Computed values

Nb6NiCu (space group I4/mmm), (100) surface, 11.6 Å film by N12 -> DOS within ~0.2 eV of EF 1.172 states/eV per atom